formula, system, method, remark, result
hydroxylated m-HfO2 (001) with bridging OH at 7.6 per nm², "recoil ejection of O from the surface, kick along the outward normal to the O atom, which has 2 O-Hf bonds to the surface and lies 0.78 Å below the highest atom, 1.06 nm² cell at 0 K", r2SCAN+rVV10 on r2SCAN geometries, not checked against measurements, single-point removal energy of neutral O with no geometry optimization 9.78 eV
a Si vacancy near the interface of SiO2 on relaxed Si0.25Ge0.75(001), "2.4 Å into the Si0.25Ge0.75 from interface 1, at a site bonded to 2 Ge + 2 Si, Fermi level at the VBM of Si0.25Ge0.75, against Si", r2SCAN meta-GGA, one site in one model; not checked against measurements, formation energy for a defect charge of 0 2.99 eV
β-Si3N4(0001) surface terminated with 6.0 F and 6.0 NH per nm², "ligand transfer F* + In(CH3)3 → CH3* + InF(CH3)2, which hands CH3 to a top Si atom (originally bonded to 3 N and 1 F), 1.50 nm² cell", r2SCAN+rVV10, -, "r(C-Si) at the TS, bond formed 2.22 Å; r(In-F) at the TS, bond formed 2.20 Å; r(In-C) at the TS, bond broken 2.45 Å; r(F-Si) at the TS, bond broken 1.73 Å; lower-bound estimate of the imaginary harmonic frequency at the transition state 165 cm-1"
reaction MoO2(acac)2* → MoO2(acac)* + acac* on Mo(321) precovered with 5.4 CH3 per nm², "1.67 nm² cell, acac: acetylacetonate", harmonic transition-state theory on RPBE//rev-vdW-DF2, "the barrier may be far too high, as the path may not begin at the reactant's lowest pose; the layer rearranges into a higher form than its reference, and a lower one may exist; the search may have missed a lower arrangement of the layer; DFT didn't follow the whole path; may be too fast, as any rise to the separated fragments isn't counted", "log10 of the reactive sticking coefficient at 300 °C, neglecting site blocking by the layer -18.7"
tantalum-doped R3m InGaZnO4 with a dopant concentration of 1.4×10²¹ cm⁻³ (11.1% of the zinc sites), "crystal with Ga and Zn in separate layers, periodic array of neutral dopants, at the undoped r2SCAN lattice, site symmetry m, no spin-orbit coupling", TASK on r2SCAN geometries, "not checked against measurements; another form is close in energy, and other methods may prefer it", magnetic moment per dopant atom 1.15 μB; local magnetic moment of Ta 0.81 μB; magnetization on the sites adjacent to Ta -0.04 μB
interstitial H in amorphous In-Ga-Mg oxide (In:Ga:Mg = 1:1:1), "charge -1, as a hydroxyl whose O is bonded to Mg at 1.96 Å, Mg at 2.11 Å, In at 2.18 Å, with the next O 2.1 Å from H", r2SCAN meta-GGA, a learned potential made the glass; this method's wavenumbers just missed their lab check, calculated harmonic O-H stretch frequency 3713 cm-1; d_O-H 0.966 Å; Bader charge of H 0.58 e
amorphous Ga2O3, "O atom (neighbours Ga at 1.83 Å (which has 4 O), Ga at 1.87 Å (4 O), Ga at 1.91 Å (5 O); 3.2 Å from the defect) at an O vacancy (charge +2; the missing O was bonded to 3 Ga; nearest metals Ga at 1.8 Å, Ga at 2.1 Å, Ga at 2.4 Å, Ga at 2.8 Å and Ga at 3.3 Å)", r2SCAN with a full core hole, such values missed their lab check; a learned potential made the glass; the structure isn't a minimum in HSE06; includes a lasting rearrangement of the glass, "O K-edge XAS onset shift vs. the same atom in the defect-free structure 0.96 eV; ΔE_centroid (O K-edge XAS, relative to the same atom without the defect) 0.46 eV"
AlN(10-10) slab whose top Al atoms each carry one OH and whose top N atoms each carry one H, "reaction O-H* + AlMe3 → O-AlMe2* + CH4 (first ligand exchange), 0.93 nm² cell", r2SCAN+rVV10, not checked against measurements, "adsorption energy E_ads of the reactant (negative = exothermic) -1.48 eV; reaction energy after byproduct desorption, relative to the separated reactants -2.93 eV; reaction energy ΔE_r before product desorption, referenced to the separated reactants -3.07 eV; desorption energy E_des of the gaseous product 0.14 eV"
a free-standing (001) film of 6 cation layers cut from antipolar orthorhombic (Pbca) ZrO2, "indexed on a 10.1 × 5.3 × 5.1 Å cell, at -1.5% biaxial strain, bare", r2SCAN on r2SCAN+rVV10 geometries, not checked against measurements; it may have no barrier to the lower form; only metastable, "surface formation energy (mean of both faces, relative to the equally strained crystal) 1.79 J m⁻²; energy relative to the unstrained bulk monoclinic (P21/c) phase 547.7 meV per cation; absolute vacuum-level difference between the two surfaces 0.00 eV"
zircon (ZrSiO4), "V_Zr center, net spin 0 μB at charge 0 and 1 μB at charge -1, in a metastable form at charge -1", DD-r2SCAN, one charge is never the lowest (negative U), mass-weighted atomic displacement between the relaxed 0 and -1 charge states 4.80 amu^½ Å; maximum displacement of any atom between the q = 0 and q = -1 geometries 0.58 Å
2H-WSe2 (P63/mmc) with Br on 1.56% of the Se sites (5.0×10²⁰ cm⁻³), "bulk layered crystal, periodic array of neutral dopants, at the undoped r2SCAN+rVV10 lattice, no spin-orbit coupling", r2SCAN on r2SCAN+rVV10 geometries, not checked against measurements, "dopant-induced VB edge shift (host-core reference) -0.022 eV; VBM spectral weight 99 %; Br character of the VBM 0.1 %; change in CBM energy due to doping, with the host atom cores as reference -0.069 eV; retained spectral weight at the conduction band minimum (CBM) 92 %; Br share of the CB edge 2.4 %"
amorphous In-Ga oxide (In:Ga = 3:1), "O atom (bonded to 2 In and 2 Ga; 3.50 Å from the defect) at an O vacancy (charge +2; the missing O was bonded to 3 In; nearest metals In at 2.5 Å, In at 2.6 Å, In at 2.9 Å, Ga at 3.1 Å and In at 3.2 Å)", r2SCAN meta-GGA, "not checked against measurements; a learned potential made the glass; includes a lasting rearrangement of the glass; without the cell's charged background, about 0.2 eV higher per unit of positive charge; with the core hole its sign may differ", "initial-state O 1s core-level shift (CLS) from the mean O binding energy in the defect-free film 0.42 eV; O 1s BE shift (initial state only, same atom, defective minus pristine) 0.07 eV"
amorphous Ga-Zn oxide (Ga:Zn = 2:1), "Zn atom (bonded to 5 O; 3.75 Å from the defect) at interstitial H (charge -1; as H on metal; nearest metals Ga at 1.7 Å, Ga at 1.8 Å, Zn at 2.7 Å, Zn at 3.0 Å and Ga at 3.1 Å)", r2SCAN meta-GGA, "not checked against measurements; a learned potential made the glass; usually not the lowest form at this charge; without the cell's charged background, about 0.2 eV higher per unit of positive charge; with the core hole its sign may differ", "initial-state Zn 1s core-level shift (CLS) from the mean Zn binding energy in the defect-free film -0.48 eV; Zn 1s BE shift (initial state only, same atom, defective minus pristine) -0.36 eV"
amorphous oxide with a metal composition of In:Ga:Zn = 5:1:6, O atom (of those within 4 Å) whose 1s level changes most at an O vacancy (charge 0), r2SCAN with a full core hole, such values missed their lab check; a learned potential made the glass; some sites may ionize in a larger cell; some sites include a lasting rearrangement of the glass, "ΔE_onset at the O K absorption edge (same atom, with defect minus without), mean over the 3 sites with 1 Ga + 3 Zn coordination -0.24 eV; shift of the O K-edge absorption onset relative to the same atom without the defect, mean over the 3 sites bonded to 2 In, 1 Ga and 1 Zn -0.30 eV; ΔE_onset at the O K absorption edge (same atom, with defect minus without), mean over the 5 sites with 1 In + 3 Zn coordination -0.06 eV; O K-edge absorption centroid shift relative to the same atom without the defect, averaged over 26 sites -0.01 eV; shift in the centre of gravity of the O K-edge absorption with respect to the same atom in the absence of the defect, minimum across 26 sites -0.44 eV; defect-induced shift of the O K-edge XAS centroid for the same atom (highest of 26 sites) 0.32 eV"
ZB InP, "(H_i–Be_In) defect complex, charge 0, atom: P with 1 H at 1.42 Å and 3 In at 2.57 Å, 1.4 Å from the defect", r2SCAN ΔSCF, "such values missed their lab check, which had only other elements; one k-point can split like atoms by about 0.3 eV", P 2p core-electron binding energy shift (ΔCEBE) relative to the pristine lattice 0.62 eV; initial-state term of ΔE_B(P 2p) (defective minus perfect crystal) 0.36 eV; core-hole screening component of the phosphorus 2p XPS chemical shift vs. the defect-free crystal 0.26 eV
the reaction Ti(CH3)Cl3* → TiCl3* + CH3* on Si-terminated C54-TiSi2(111) precovered with 8.8 CH3 per nm², 1.36 nm² cell, r2SCAN+rVV10//rev-vdW-DF2, "the same calculation in rev-vdW-DF2 missed its lab check on clean surfaces' barriers; the surface itself rearranges; an adsorbed state may be short-lived; it may split as it lands; the layer rearranges into a higher form than its reference, and a lower one may exist; may include a further rebuilding of the surface; only an estimate, as no saddle converged", reaction barrier measured from the adsorbed reactant 2.14 eV